gas-phase dissociative electron attachment e⁻ + V(OH)(OEt)3 → V(OEt)3⁻ + OH / PBE0-D3(BJ)//ωB97X-D3(BJ) (remark: not checked against measurements) / 0 K thermochemical limit for the reaction 3.07 eV
gas-phase dissociative electron attachment e⁻ + TeMe(OtBu) → TeMe + OtBu⁻ / PBE0-D3(BJ)//ωB97X-D3(BJ) (remark: not checked against measurements) / 0 K thermochemical limit for the reaction 0.42 eV
gas-phase electron-attachment dissociation of GaCl$_{2}$[N(SiMe3)2] into GaCl$_{2}$⁻ + •N(SiMe3)2, hmds: bis(trimethylsilyl)amido / B2GP-PLYP-D3(BJ)//ωB97X-D3(BJ) (remark: not checked against measurements) / 0 K thermochemical limit for the reaction 1.10 eV
gas-phase dissociative electron attachment e⁻ + ScCp2(SiH3) → ScCp2⁻ + SiH3 / r2SCAN-D4//ωB97X-D3(BJ) (remark: not checked against measurements; a ground state's spin is unsure) / 0 K thermochemical limit for the reaction 2.12 eV